Calculated properties

| crystal | case | functional | remark | result |
|---|---|---|---|---|
| reaction Ru(cymene)(chd)* → Ru(cymene)* + chd* on Ru(10-15) precovered with 0.6 cymene per nm² | 1.69 nm² cell, chd: 1,3-cyclohexadiene, cymene: p-cymene | harmonic transition-state theory on rev-vdW-DF2 | this method missed its lab check on clean surfaces' barriers; an adsorbate's ring lies on the surface, and has nearly left its metal; it may split as it lands; the barrier may be far too high, as the path may not begin at the reactant's lowest pose; the layer rearranges into a higher form than its reference, and a lower one may exist; close to its periodic image, so may depend on the cell's size; the search may have missed a lower arrangement of the layer; may be too fast, as any rise to the separated fragments isn't counted | log10(k_f/s⁻¹) at 200 °C 2.9; log10(k_f/s⁻¹) at 300 °C 4.8; log10(k_f/s⁻¹) at 400 °C 6.1 |
| dissociation of adsorbed NH₃ into adsorbed NH₂ and H on N(CH₃)₂-precovered Mo(321) (3.6 N(CH₃)₂ per nm²) | cell cross-section 1.11 nm^2 | harmonic transition-state theory on rev-vdW-DF2 | this method missed its lab check on clean surfaces' barriers | log10(k_f/s⁻¹) at 200 °C 7.9; log10(k_f/s⁻¹) at 300 °C 8.7; log10(k_f/s⁻¹) at 400 °C 9.3; log₁₀(k_−1/s⁻¹), reverse step, per site with θ = 1 for each reacting adsorbate, T = 300 °C -3.4 |
| *Al(C₂H₅)₃Cl + *RuCl₃ → *Al(C₂H₅)₂Cl + *Ru(C₂H₅)Cl₃ on the mixed Al/Ru-terminated RuAl(110) surface | - | harmonic transition-state theory on rev-vdW-DF2 | this method missed its lab check on barriers; a bond is so stretched that an adsorbate may be little more than its pieces; the barrier may be far too high, as the path may not begin at the reactant's lowest pose; no saddle, as the path falls straight to the products | 200 °C forward rate constant per site at unit coverages, log10(k/s⁻¹) 8.2; 300 °C forward rate constant per site at unit coverages, log10(k/s⁻¹) 8.8; 400 °C forward rate constant per site at unit coverages, log10(k/s⁻¹) 9.3 |
| the reaction Ir(EtCp)(cod)* → Ir(cyclo[C(CHCH3)CHCHCHCH])(cod)* + H* on Ir(211) precovered with 5.5 H per nm² | 1.82 nm² cell, cod: 1,5-cyclooctadiene | harmonic transition-state theory on RPBE//rev-vdW-DF2 | an adsorbate's ring lies on the surface, and has nearly left its metal; may be too fast, as any rise to the separated fragments isn't counted; the reactant is unbound in this method, so this means little | log10(k_f/s⁻¹) at 200 °C 5.6; log10(k_f/s⁻¹) at 300 °C 6.9; log10(k_f/s⁻¹) at 400 °C 7.8 |
| the reaction HCHO* → CH2* + O* on Rh(111) precovered with 1.9 (Cp) per nm² | 1.57 nm² cell | harmonic transition-state theory on RPBE//rev-vdW-DF2 | - | log10(k_f/s⁻¹) at 200 °C 1.9; log10(k_f/s⁻¹) at 300 °C 3.9; log10(k_f/s⁻¹) at 400 °C 5.3; log₁₀(k_−1/s⁻¹), reverse step, per site with θ = 1 for each reacting adsorbate, T = 300 °C 1.7 |